Simulation summary

Formula, Space group, System, Theory, Remark, Result
m-HfO2, -, "substitutional Ca impurity at the Hf site neighboring a substitutional W impurity at the Hf site, in its lowest form at each charge", HSE06 hybrid DFT, the supercell may bias an open shell's anisotropy; not checked against measurements, "slope of the formation energy with tensile biaxial strain in the (001) plane (charge -1, Fermi level at the valence band top) -82 meV/%; slope of the formation energy with tensile strain under uniaxial stress along [100] (charge -1, Fermi level at the valence band top) -61 meV/%"
cubic Y2O3, "Ia-3, no. 206", "substitutional Hf impurity at the Y site neighboring a H interstitial, charge 0, on the Y site with 6 O at 2.28 Å, atom: Hf with 6 O at 2.06 to 2.14 Å, part of the defect", HSE06 ΔSCF on r2SCAN geometries, "such values missed their lab check, which had only other elements; the frozen core may make Hf's shifts 10 to 20% too large", core-level Hf 4f binding-energy shift (relative to Hf on Y's site at charge +1) -0.30 eV
cubic Sc2O3, Ia-3, "K migration by the interstitial mechanism, path: the lowest for long-range travel, charge +1", r2SCAN meta-GGA, not checked against measurements, migration barrier 1.94 eV
"unsaturated bond on a Si atom bonded to three other Si atoms, close to the interface of HfSiO4 on Si(001)", -, "0.6 Å into the Si from interface 1, the upper (001) face of Si against HfSiO4, total charge -1, reaction: Si-H + H in a bond of the channel → bare Si + H2", HISS + transition-state theory with a kT/h prefactor, one path at one site in one model; the bonds that change differ from those named; an end point may not be fully relaxed; the same calculation in HSE06 missed its lab check, log10 of the zero-point-corrected forward rate per second (at 125 °C) 0.4; log10 of the zero-point-corrected forward rate per second (at 400 °C) 5.7; log10 of the zero-point-corrected reverse rate per second (at 125 °C) 0.8; log10 of the zero-point-corrected reverse rate per second (at 400 °C) 6.0
m-ZrO2, -, "substitutional Si impurity at the Zr site neighboring an O vacancy, charge +1, spin 1/2, on the O site with 3 Zr at a mean 2.09 Å, about C1 symmetry, nucleus: Zr with 6 O at 2.03 to 2.29 Å, with the most spin", PBEsol on HSE06 geometries, not checked against measurements; this charge is never the stable one, quadrupole coupling eQVzz/h of ⁹¹Zr -47.9 MHz
Ru(0001) slab with an ordered (2×2) overlayer of O adatoms in threefold hcp positions (¼ monolayer), -, "surface Ru atom (bonded to 9 Ru, and to Br of the adsorbate; 1.2 Å below the adsorbate-free surface's top heavy atom; one of 3 alike) beside intact adsorbed SiBr4, coverage 0.99 per nm²", r2SCAN ΔSCF on r2SCAN+rVV10 geometries, "its lab check passed, but had no case like this; at best metastable, as a reacted form is lower", "core-level Ru 3d5/2 binding energy (from the Fermi level, calibrated to one measured line) 279.59 eV; core-level Ru 3d5/2 binding-energy shift (relative to the substrate's own line) -0.40 eV; initial-state part of the Ru 3d5/2 shift (relative to the substrate's own line) -0.36 eV; final-state (screening) part of the Ru 3d5/2 shift (relative to the substrate's own line) -0.04 eV"
P21/c-phase HfO2 with 6.25% of the cation sites taken by La and 3.12% of the anion sites taken by H, -, "stress-free, one quasi-random Hf30La2O62H2 cell", r2SCAN+rVV10, not checked against measurements, shortest edge of the pseudocubic cell 5.120 Å; middle edge of the pseudocubic cell 5.215 Å; longest edge of the pseudocubic cell 5.271 Å
OH-terminated α-cristobalite SiO2(101) with 4.9 single Si-OH groups per nm², -, "band of the Mo-O stretch of O bonded to Mo (the lower in wavenumber of 2 such; one mode per cell) at the reacting site after the step O-SiMe3* + MoO2Cl2 → O-MoO2Cl* + SiMe3Cl (earlier: SiMe3(NMe2) binds at O-H and loses NMe2 as HNMe2), 1.6 nm² cell", DFT (PBEsol), not checked against measurements; the product may have lower forms, "infrared intensity (per cell, field normal to the surface) 30 km/mol"
OH-terminated amorphous Ta2O5 (4.7 OH nm⁻²), -, "surface O atom (bonded to 2 Ta, and to Hf of the adsorbate; 1.9 Å below the adsorbate-free surface's top heavy atom) beside the adsorbed product of the step O-H* + O-Hf(NEtMe)3* → (O)2Hf(NEtMe)2* + HNEtMe (earlier: Hf(NEtMe)4 binds at O-H and loses NEtMe as HNEtMe), coverage 0.79 per nm²", HSE06 ΔSCF on r2SCAN+rVV10 geometries, "its lab check passed, but had no case like this; one small patch, and a learned potential made the glass; the surface is metastable, as it has a lower form; the product may have lower forms", "core-level O 1s binding energy (from the vacuum level of the adsorbate-free surface, calibrated to one measured line) 535.19 eV; core-level O 1s binding-energy shift (relative to the substrate's own line) -0.12 eV"
perovskite-type PbTiO3, -, "(110) film at 0% biaxial strain, space group P1, pseudocubic axes a ≤ b", DFT-LDA, not checked against measurements, mean polar displacement of Ti along a 0.002 Å; mean polar displacement of Ti along b 0.239 Å; mean polar displacement of Ti along c 0.065 Å
titanium nitride (TiN), "Fm-3m, no. 225", migration of the Ga interstitial, RPBE on r2SCAN geometries, not checked against measurements, migration barrier (in all three dimensions) 1.26 eV; solution energy at the highest saddle (against bulk Ga) 11.30 eV
single molybdenum adatom on Al(111) whose surface layer is a quarter In, -, -, transition-state theory on RPBE, "not checked against measurements; the adatom is metastable, as it's lower once it enters or rearranges the surface; functionals disagree on its spin; the added element's arrangement is assumed; the prefactor is assumed, and may be tenfold off", rate per path of exchange with a surface atom (25 °C) 0.76 s⁻¹; rate per path of exchange with a surface atom (100 °C) 370 s⁻¹; rate per path of exchange with a surface atom (250 °C) 480000 s⁻¹; rate per path of exchange with a surface atom (400 °C) 2.7e+07 s⁻¹
aqueous species Mn(C4H4O6)(H2O)4⁺, -, "octahedral, quintet, ligand bound by 1 alcohol O and 1 carboxyl O, protonated at alcohol O and carboxyl O; ligand, in any protonation state: L-tartrate", B3LYP-D4/C-PCM with no outer waters, -, highest harmonic wavenumber 3829 cm-1
amorphous In-Ga-Zn oxide (In:Ga:Zn = 1:3:2), -, "O atom (neighbours Ga at 1.83 Å (which has 4 O), Ga at 1.89 Å (4 O), Zn at 2.18 Å (5 O), In at 2.50 Å (6 O); 3.86 Å from the defect) at an O vacancy (charge +2; the missing O was bonded to 3 Ga; nearest metals Ga at 1.9 Å, Ga at 2.1 Å, Ga at 2.4 Å, Ga at 3.3 Å and Ga at 3.3 Å), 1 eV broadening, energy scale calibrated to ZnO's measured peak", r2SCAN with a full core hole, such values missed their lab check; a learned potential made the glass; includes a lasting rearrangement of the glass, onset of the O K-edge absorption (where the cross-section reaches 0.25 Mb) 532.53 eV; centroid of the O K-edge absorption (over 528 to 548 eV) 538.34 eV; peak energy of the O K-edge absorption (1st of 3 peaks) 534.6 eV; peak energy of the O K-edge absorption (2nd of 3 peaks) 537.4 eV; peak energy of the O K-edge absorption (3rd of 3 peaks) 540.6 eV
diamond-cubic Ge, "Fd-3m, no. 227", "Ru at a substitutional site, at the measured lattice, charge -1, spin 1/2, about C3v symmetry, nucleus: Ge with 1 Ru at 2.37 Å and 3 Ge at 2.45 Å, 2.37 Å from the atom with the most spin", r2SCAN on HSE06 geometries, "sensitive to the k-mesh; rough, as it's sensitive to the k-mesh; the isotropic part lacks core polarization", isotropic ⁷³Ge hyperfine coupling a -40.2 MHz; axial ⁷³Ge hyperfine coupling b (A∥ = a + 2b) -2.40 MHz
reaction Cu(hfac)2* + H* → Cu(hfac)* + Hhfac* on Cu(111), -, "Hhfac: hexafluoroacetylacetone (enol), hfac: hexafluoroacetylacetonate", RPBE//rev-vdW-DF2, "a lower path, on which other bonds change too, may exist; a lower minimum lies just before the saddle; only an estimate, as no saddle converged", activation barrier from the separately adsorbed reactants 1.66 eV